Relaxed structures from a DFT study of the reaction GaCl3(g) → GaCl2* + Cl* (dissociative adsorption; GaCl2 goes to the Al atom and Cl to the N atom) at two bonded surface atoms (bare Al and bare N) on clean AlN(11-20)

They can include metastable forms, forms that only their symmetry keeps from distorting, and reference structures, such as a clean host or a free molecule. Many lattices were held, and may come from another functional. Learned potentials proposed many of the starting structures, and made any amorphous part.

A slab (40 Al, 3 Cl, 1 Ga, 16 H and 40 N atoms), relaxed in r2SCAN+rVV10 with the first 32 atoms held:
100
Lattice="10.7519 0 0 0 9.9456 0 0 0 22.5" pbc="T T F"
H 3.729 1.994 6
H 9.105 1.994 6
H 1.647 4.48 6
H 7.022 4.48 6
H 3.729 6.966 6
H 9.105 6.966 6
H 1.647 9.453 6
H 7.022 9.453 6
H 1.376 2.213 6.469
H 6.752 2.213 6.469
H 4 4.699 6.469
H 9.376 4.699 6.469
H 1.376 7.186 6.469
H 6.752 7.186 6.469
H 4 9.672 6.469
H 9.376 9.672 6.469
Al 0.896 0 7.3
Al 6.272 0 7.3
N 0.896 1.898 7.3
N 6.272 1.898 7.3
Al 4.48 2.486 7.3
Al 9.856 2.486 7.3
N 4.48 4.385 7.3
N 9.856 4.385 7.3
Al 0.896 4.973 7.3
Al 6.272 4.973 7.3
N 0.896 6.871 7.3
N 6.272 6.871 7.3
Al 4.48 7.459 7.3
Al 9.856 7.459 7.3
N 4.48 9.357 7.3
N 9.856 9.357 7.3
Al 3.563 0.022 8.841
Al 8.934 0.021 8.845
Al 1.819 2.507 8.841
Al 7.192 2.508 8.846
Al 3.562 4.995 8.843
Al 8.933 4.994 8.844
Al 1.818 7.481 8.839
Al 7.188 7.483 8.845
N 3.6 1.91 8.859
N 8.974 1.91 8.862
N 1.781 4.396 8.859
N 7.152 4.398 8.868
N 3.6 6.883 8.865
N 8.968 6.883 8.864
N 1.78 9.369 8.859
N 7.151 9.37 8.873
Al 0.887 0.017 10.387
Al 6.264 0.02 10.418
N 0.909 1.916 10.386
N 6.293 1.92 10.398
Al 4.498 2.505 10.386
Al 9.868 2.502 10.392
N 4.473 4.402 10.384
N 9.841 4.404 10.391
Al 0.885 4.986 10.386
Al 6.264 4.985 10.409
N 0.9 6.886 10.38
N 6.283 6.888 10.403
Al 4.488 7.481 10.4
Al 9.862 7.477 10.39
N 4.473 9.375 10.378
N 9.841 9.374 10.393
N 3.587 1.908 11.937
N 1.798 4.388 11.944
N 3.57 6.867 11.947
N 1.807 9.363 11.941
Al 3.594 0.018 11.973
Al 8.954 0.01 11.999
N 8.97 1.906 11.963
Al 1.813 2.495 11.979
Al 7.185 2.489 12
N 7.176 4.396 11.976
Al 3.582 4.971 11.984
Al 8.956 4.977 11.995
N 8.951 6.881 11.975
Al 1.8 7.467 11.962
Al 7.178 7.495 11.955
N 7.171 9.373 11.993
Al 0.767 0.117 13.304
Al 4.631 2.581 13.306
Al 10.034 2.599 13.312
Al 0.757 5.082 13.305
Al 10.049 7.582 13.299
Al 6.156 0.111 13.429
Al 6.163 4.966 13.415
N 6.189 6.844 13.422
Al 4.448 7.578 13.394
N 4.496 9.363 13.445
N 0.918 1.884 13.477
N 6.279 1.902 13.493
N 4.481 4.352 13.465
N 9.877 4.366 13.476
N 0.921 6.851 13.468
N 9.888 9.343 13.474
Ga 6.403 7.147 15.251
Cl 7.194 9.149 15.646
Cl 7.214 5.128 15.723
Cl 4.2 7.096 15.761

A slab (40 Al, 3 Cl, 1 Ga, 16 H and 40 N atoms), relaxed in r2SCAN+rVV10 with the first 32 atoms held:
100
Lattice="10.7519 0 0 0 9.9456 0 0 0 22.5" pbc="T T F"
H 3.729 1.994 6
H 9.105 1.994 6
H 1.647 4.48 6
H 7.022 4.48 6
H 3.729 6.966 6
H 9.105 6.966 6
H 1.647 9.453 6
H 7.022 9.453 6
H 1.376 2.213 6.469
H 6.752 2.213 6.469
H 4 4.699 6.469
H 9.376 4.699 6.469
H 1.376 7.186 6.469
H 6.752 7.186 6.469
H 4 9.672 6.469
H 9.376 9.672 6.469
Al 0.896 0 7.3
Al 6.272 0 7.3
N 0.896 1.898 7.3
N 6.272 1.898 7.3
Al 4.48 2.486 7.3
Al 9.856 2.486 7.3
N 4.48 4.385 7.3
N 9.856 4.385 7.3
Al 0.896 4.973 7.3
Al 6.272 4.973 7.3
N 0.896 6.871 7.3
N 6.272 6.871 7.3
Al 4.48 7.459 7.3
Al 9.856 7.459 7.3
N 4.48 9.357 7.3
N 9.856 9.357 7.3
Al 3.562 0.022 8.839
Al 8.931 0.019 8.846
Al 1.813 2.508 8.841
Al 7.194 2.508 8.843
Al 3.562 4.992 8.834
Al 8.931 4.995 8.844
Al 1.812 7.481 8.843
N 3.595 1.911 8.855
N 8.973 1.909 8.86
N 1.78 4.398 8.864
N 7.148 4.4 8.873
N 3.599 6.878 8.862
N 8.97 6.882 8.866
Al 7.19 7.483 8.856
N 1.781 9.368 8.858
N 7.149 9.369 8.872
Al 0.881 0.013 10.386
Al 6.279 0.011 10.437
N 0.899 1.915 10.378
N 6.296 1.916 10.386
Al 4.508 2.489 10.37
Al 9.857 2.499 10.397
N 4.488 4.391 10.386
N 9.831 4.401 10.392
Al 0.869 4.991 10.388
Al 6.281 4.994 10.427
N 0.898 6.888 10.387
N 6.287 6.891 10.42
Al 4.502 7.489 10.377
Al 9.85 7.476 10.406
N 4.478 9.378 10.375
N 9.839 9.373 10.389
N 3.563 1.907 11.91
N 1.809 4.393 11.936
Al 3.552 5.008 11.875
N 3.581 6.874 11.933
N 1.817 9.368 11.932
Al 3.596 0.008 11.966
Al 8.949 0.002 12.002
N 8.965 1.905 11.968
Al 1.789 2.496 11.963
Al 7.18 2.49 11.991
N 7.148 4.398 12.001
Al 8.956 4.971 12.008
N 8.945 6.87 11.989
Al 1.795 7.478 11.976
Al 7.166 7.476 12.031
N 7.167 9.361 12
Al 0.78 0.116 13.3
Al 4.606 2.442 13.289
Al 10.028 2.591 13.331
Al 0.788 5.084 13.332
Al 4.578 7.621 13.285
Al 10.037 7.575 13.319
N 6.253 1.899 13.44
N 4.473 4.322 13.439
N 9.914 9.339 13.445
Al 6.235 0.086 13.534
N 0.927 1.887 13.472
N 9.909 4.361 13.46
N 6.193 6.833 13.546
N 0.917 6.858 13.469
N 4.503 9.386 13.457
Al 6.315 4.989 13.563
Cl 3.489 4.883 14.802
Cl 7.294 9.502 15.412
Cl 7.077 4.495 15.518
Ga 6.1 7.218 15.753

A slab (40 Al, 3 Cl, 1 Ga, 16 H and 40 N atoms), relaxed in r2SCAN+rVV10 with the first 32 atoms held:
100
Lattice="10.7519 0 0 0 9.9456 0 0 0 22.5" pbc="T T F"
H 3.729 1.994 6
H 9.105 1.994 6
H 1.647 4.48 6
H 7.022 4.48 6
H 3.729 6.966 6
H 9.105 6.966 6
H 1.647 9.453 6
H 7.022 9.453 6
H 1.376 2.213 6.469
H 6.752 2.213 6.469
H 4 4.699 6.469
H 9.376 4.699 6.469
H 1.376 7.186 6.469
H 6.752 7.186 6.469
H 4 9.672 6.469
H 9.376 9.672 6.469
Al 0.896 0 7.3
Al 6.272 0 7.3
N 0.896 1.898 7.3
N 6.272 1.898 7.3
Al 4.48 2.486 7.3
Al 9.856 2.486 7.3
N 4.48 4.385 7.3
N 9.856 4.385 7.3
Al 0.896 4.973 7.3
Al 6.272 4.973 7.3
N 0.896 6.871 7.3
N 6.272 6.871 7.3
Al 4.48 7.459 7.3
Al 9.856 7.459 7.3
N 4.48 9.357 7.3
N 9.856 9.357 7.3
Al 3.561 0.023 8.842
Al 8.936 0.018 8.849
Al 1.814 2.506 8.842
Al 7.195 2.505 8.842
Al 3.558 4.992 8.84
Al 8.938 4.998 8.844
Al 1.814 7.481 8.843
Al 7.196 7.485 8.85
N 3.597 1.91 8.858
N 8.973 1.908 8.859
N 1.778 4.394 8.856
N 7.155 4.399 8.861
N 3.6 6.881 8.861
N 8.975 6.886 8.876
N 1.781 9.367 8.858
N 7.15 9.37 8.875
Al 0.884 0.011 10.391
Al 6.268 0.021 10.424
N 0.904 1.911 10.381
N 6.291 1.919 10.388
Al 4.496 2.498 10.383
Al 9.862 2.498 10.392
N 4.471 4.399 10.382
N 9.837 4.401 10.386
Al 0.879 4.985 10.384
Al 6.262 4.985 10.385
N 0.911 6.883 10.385
N 6.287 6.89 10.425
Al 4.491 7.488 10.381
Al 9.869 7.475 10.426
N 4.475 9.378 10.383
N 9.839 9.372 10.393
N 3.58 1.904 11.938
N 1.789 4.38 11.934
N 3.596 6.864 11.936
N 1.812 9.357 11.94
Al 3.586 0.011 11.98
N 8.956 1.896 11.956
Al 1.8 2.487 11.974
Al 7.18 2.491 11.987
N 7.171 4.405 11.955
Al 3.553 4.973 11.963
Al 8.965 4.982 11.995
N 8.969 6.878 12.005
Al 1.794 7.464 11.985
Al 7.219 7.496 11.966
N 7.158 9.372 12.01
Al 8.96 9.941 12.009
Al 0.759 0.098 13.301
Al 4.605 2.607 13.298
Al 10.03 2.571 13.31
Al 6.097 4.991 13.309
Al 0.753 5.076 13.306
Al 4.561 7.584 13.3
Al 6.163 0.141 13.466
N 0.92 1.868 13.469
N 6.245 1.941 13.463
N 9.88 4.335 13.454
N 4.439 4.384 13.471
N 0.925 6.841 13.47
Al 10 7.538 13.473
N 4.5 9.338 13.459
N 9.89 9.333 13.465
N 6.268 6.831 13.554
Ga 6.932 7.307 15.272
Cl 9.081 6.76 15.503
Cl 7.04 9.527 15.54
Cl 5.768 6.379 16.81

A slab (40 Al, 3 Cl, 1 Ga, 16 H and 40 N atoms), relaxed in r2SCAN+rVV10 with the first 32 atoms held:
100
Lattice="10.7519 0 0 0 9.9456 0 0 0 22.5" pbc="T T F"
H 3.729 1.994 6
H 9.105 1.994 6
H 1.647 4.48 6
H 7.022 4.48 6
H 3.729 6.966 6
H 9.105 6.966 6
H 1.647 9.453 6
H 7.022 9.453 6
H 1.376 2.213 6.469
H 6.752 2.213 6.469
H 4 4.699 6.469
H 9.376 4.699 6.469
H 1.376 7.186 6.469
H 6.752 7.186 6.469
H 4 9.672 6.469
H 9.376 9.672 6.469
Al 0.896 0 7.3
Al 6.272 0 7.3
N 0.896 1.898 7.3
N 6.272 1.898 7.3
Al 4.48 2.486 7.3
Al 9.856 2.486 7.3
N 4.48 4.385 7.3
N 9.856 4.385 7.3
Al 0.896 4.973 7.3
Al 6.272 4.973 7.3
N 0.896 6.871 7.3
N 6.272 6.871 7.3
Al 4.48 7.459 7.3
Al 9.856 7.459 7.3
N 4.48 9.357 7.3
N 9.856 9.357 7.3
Al 3.559 0.022 8.84
Al 8.937 0.018 8.845
Al 1.815 2.508 8.842
Al 7.195 2.511 8.843
Al 3.559 4.992 8.84
Al 8.936 4.997 8.847
Al 1.814 7.48 8.844
N 3.597 1.908 8.857
N 8.972 1.909 8.86
N 1.778 4.396 8.857
N 7.151 4.402 8.869
N 3.601 6.881 8.861
N 8.977 6.885 8.877
Al 7.196 7.475 8.852
N 1.78 9.368 8.858
N 7.153 9.363 8.866
Al 0.881 0.013 10.387
Al 6.266 0.016 10.394
N 0.904 1.913 10.382
N 6.291 1.914 10.39
Al 4.495 2.5 10.383
Al 9.863 2.504 10.393
N 4.471 4.398 10.378
N 9.836 4.405 10.392
Al 0.88 4.989 10.386
Al 6.263 4.979 10.415
N 0.911 6.887 10.387
N 6.289 6.886 10.426
Al 4.494 7.479 10.385
Al 9.869 7.473 10.428
N 4.475 9.373 10.381
N 9.838 9.371 10.386
N 3.579 1.892 11.933
N 1.792 4.39 11.934
N 3.6 6.87 11.944
N 1.805 9.357 11.938
Al 3.571 0.003 11.969
Al 8.964 0.006 11.994
N 8.96 1.904 11.958
Al 1.804 2.498 11.974
Al 7.186 2.499 11.985
N 7.166 4.397 11.98
Al 3.567 4.974 11.965
Al 8.958 4.979 12.007
N 8.972 6.881 12.015
Al 1.799 7.464 11.986
Al 7.213 7.466 11.979
N 7.166 9.355 11.982
Al 0.759 0.116 13.295
Al 6.1 0.15 13.307
Al 4.588 2.6 13.302
Al 10.035 2.586 13.315
Al 0.757 5.089 13.309
Al 4.586 7.564 13.314
N 9.887 9.362 13.45
N 0.927 1.882 13.472
N 6.241 1.913 13.466
N 4.438 4.368 13.452
N 9.884 4.351 13.469
Al 6.15 4.901 13.453
N 6.27 6.811 13.545
N 0.924 6.856 13.473
Al 10.006 7.565 13.465
N 4.491 9.326 13.462
Ga 6.973 6.874 15.302
Cl 6.918 4.604 15.603
Cl 9.153 7.151 15.615
Cl 5.858 8.043 16.697

A slab (40 Al, 3 Cl, 1 Ga, 16 H and 40 N atoms), relaxed in r2SCAN+rVV10 with the first 32 atoms held:
100
Lattice="10.7519 0 0 0 9.9456 0 0 0 22.5" pbc="T T F"
H 3.729 1.994 6
H 9.105 1.994 6
H 1.647 4.48 6
H 7.022 4.48 6
H 3.729 6.966 6
H 9.105 6.966 6
H 1.647 9.453 6
H 7.022 9.453 6
H 1.376 2.213 6.469
H 6.752 2.213 6.469
H 4 4.699 6.469
H 9.376 4.699 6.469
H 1.376 7.186 6.469
H 6.752 7.186 6.469
H 4 9.672 6.469
H 9.376 9.672 6.469
Al 0.896 0 7.3
Al 6.272 0 7.3
N 0.896 1.898 7.3
N 6.272 1.898 7.3
Al 4.48 2.486 7.3
Al 9.856 2.486 7.3
N 4.48 4.385 7.3
N 9.856 4.385 7.3
Al 0.896 4.973 7.3
Al 6.272 4.973 7.3
N 0.896 6.871 7.3
N 6.272 6.871 7.3
Al 4.48 7.459 7.3
Al 9.856 7.459 7.3
N 4.48 9.357 7.3
N 9.856 9.357 7.3
Al 3.559 0.021 8.847
Al 8.933 0.021 8.842
Al 1.818 2.506 8.844
Al 7.189 2.508 8.844
Al 3.564 4.996 8.846
Al 8.934 4.994 8.84
Al 1.818 7.48 8.846
Al 7.189 7.48 8.842
N 3.6 1.911 8.868
N 8.971 1.909 8.859
N 1.784 4.396 8.864
N 7.152 4.396 8.864
N 3.601 6.884 8.872
N 8.972 6.882 8.859
N 1.778 9.369 8.862
N 7.152 9.369 8.859
Al 0.884 0.015 10.392
Al 6.255 0.017 10.387
N 0.91 1.917 10.391
N 6.28 1.915 10.386
Al 4.488 2.495 10.41
Al 9.865 2.498 10.388
N 4.469 4.399 10.404
N 9.851 4.399 10.382
Al 0.889 4.989 10.391
Al 6.264 4.992 10.4
N 0.91 6.887 10.392
N 6.278 6.886 10.378
Al 4.488 7.478 10.417
Al 9.865 7.476 10.388
N 4.459 9.378 10.397
N 9.843 9.374 10.387
N 8.954 1.9 11.946
N 7.182 4.377 11.948
N 8.945 6.874 11.942
N 7.165 9.363 11.939
Al 3.566 0 12
Al 8.938 0.007 11.982
N 3.574 1.907 11.976
Al 1.795 2.489 11.995
Al 7.17 2.482 11.987
N 1.799 4.392 11.975
Al 3.573 5.006 11.955
Al 8.951 4.978 11.965
N 3.58 6.884 11.992
Al 1.797 7.468 11.998
Al 7.157 7.474 11.973
N 1.782 9.363 11.962
Al 0.719 0.111 13.312
Al 6.12 0.091 13.308
Al 9.993 2.594 13.309
Al 0.702 5.093 13.299
Al 9.984 7.574 13.305
Al 4.588 2.473 13.415
N 4.56 4.352 13.421
Al 6.301 5.086 13.394
N 6.254 6.871 13.442
Al 4.594 7.566 13.428
N 0.875 1.879 13.476
N 6.271 1.861 13.468
N 9.83 4.363 13.473
N 0.864 6.854 13.473
N 9.835 9.341 13.479
N 4.472 9.358 13.495
Ga 4.347 4.648 15.25
Cl 3.554 6.65 15.645
Cl 3.541 2.627 15.723
Cl 6.556 4.597 15.753
